First-principles data

## RaAs2O6(10-11) in P-31m, no. 162, 3.5 Å thick
HSE06 hybrid DFT results
electron affinity χ: 2.35 eV

## UPS in P4/nmm, no. 129, neutral sulfur vacancy defect, supercell size: 24 atoms
DFT (PBEsol) results
average outward relaxation of the first-neighbor shell around the defect: 0.008 angstrom
max. displacement of host atoms: 0.120 angstrom

## InGa4BP6 in Cm, no. 8
MACE-MPA-0 (machine-learned potential) results
Voigt–Reuss–Hill shear modulus: 38.05 GPa
Hill-averaged Young's modulus: 98.06 GPa
Voigt-Reuss-Hill Poisson ratio ν_VRH: 0.289
empirical-model Hv: 5.745 GPa
longitudinal acoustic velocity (polycrystalline average): 5.638 km s⁻¹
speed of sound (shear waves, polycrystal): 3.073 km s⁻¹

## Mn2V3O8 in C2/m, no. 12, iron-on-manganese substitution, sublattice concentration 1/4
HSE06 hybrid DFT results
remark: doubtful: it includes the strain energy of another functional's geometry
substitution energy E_sub: 1.27 eV

## indium tribromide in C2/m, no. 12, 2D sheet, 3-layer stack
PBEsol+D3 results
ionization potential: 6.96 eV

## Ta2WMoSe8 in P1, no. 1, neutral tantalum vacancy defect (site 1 of 2), 24 atoms per supercell, pure elements as reference
DFT-LDA results
remark: doubtful: it includes the strain energy of another functional's geometry
formation energy E_f: 4.84 eV

## TiNi2Si3 in I4/mmm, no. 139
HSE06 hybrid DFT results
calculated band gap: 0.00 eV

## MgBeSn2As4 in I-4, (100) surface, 8.7 Å film
r²SCAN+D3(BJ) results
ionization potential: 4.70 eV

## RhTeBr, sulfur-on-bromine substitution in a sheet, sublattice concentration 1/12
DFT (PBEsol) results
remark: doubtful
calculated width of the largest electronic gap close to E_F: 0.607 eV

## beryllium diphosphide(001) in P41212, no. 92, 8.5 Å thick
DFT (PBEsol) results
specific surface energy: 0.88 J m-2

## RhPt3(110) in P4/mmm, no. 123, 5.8 Å thick
DFT-LDA results
vacuum work function: 5.72 eV

## NaIn2GaF6 in Fm-3m, no. 225, aluminum-on-gallium substitution, sublattice concentration 1/4
r2SCAN meta-GGA results
lattice constant a: 8.373 angstrom
average of the 6 shortest interatomic distances from the doping site: 1.827 angstrom
volume change per atom: -0.817 %

## InCdGaF6 in P312, neutral F interstitial, 27-atom cell
r2SCAN meta-GGA results
cell spin magnetic moment: 1 μB

## InAl4As4Sb in R3m, neutral In interstitial, 40-atom cell, from the pure elements
r2SCAN meta-GGA results
formation energy E_f: 3.48 eV

## La4Ni3Pt3Mn2Si8 in C2, no. 5
HSE06 hybrid DFT results
E_f: -0.94 eV/atom

## IrSnSe4 in C2/m
r²SCAN+D3(BJ) results
mean density of states in a window of roughly ±0.4 eV centred on E_F: 0.578 states/eV per atom